Simulation summary

With PBEsol, we obtain for the band of the Si-H stretch of SiH bonded to three Si (one mode per cell) at the reacting site before the step Si-H* + AlMe3 → Si-AlMe2* + CH4 on dimerized Si(100) slab (2×1 reconstruction, one terminal H per dimer atom) (1.2 nm² surface cell) a harmonic wavenumber of 2095 cm-1.

With RPBE, we obtain for a substitutional Rh atom (Rh_Ru) in ruthenium (remark: the same calculation in PBEsol missed its lab check) a relaxation volume of 0.2 Å³, a slope of the formation energy with tensile biaxial strain in the (001) plane of -4 meV/% and a slope of the formation energy with tensile strain under uniaxial stress along [100] of -1 meV/%.

Calculations on wurtzite AlN with Zn on 4.17% of the cation sites and Ge on 4.17% of the cation sites (stress-free, one quasi-random Al44Zn2Ge2N48 cell) with r2SCAN (remark: the same calculation in r2SCAN+rVV10 missed its lab check) yield an optical permittivity perpendicular to c of 4.29 and an optical permittivity along c of 4.48.

With HSE06 on r2SCAN geometries, we obtain for an In atom (with a share of the trapped electrons; neighbours O at 2.12, 2.16, 2.25, 2.25 and 2.26 Å; nearest metal In at 2.82 Å; 2.38 Å from the defect) at an O vacancy holding one H (charge -1; as H on metal; the missing O was bonded to 3 In and 1 Zn; nearest metals Zn at 1.7 Å, In at 2.1 Å, In at 2.4 Å, In at 2.5 Å and In at 3.5 Å) in amorphous 3:1:2 indium-gallium-zinc oxide (remark: such values missed their lab check, which had only other elements; a learned potential made the glass; it may ionize in a larger cell; metals trap two of the electrons, and in HSE06 such forms are almost never as stable as charge +1) a quadrupole coupling C_Q of ¹¹⁵In of 185 MHz and a field-gradient asymmetry η of 0.78.